Calculated properties

We ran r²SCAN+rVV10 on a 2D form of SnAt₂ (two layers, turned 180°, At over Sn) and found that its electron affinity is 3.84 eV.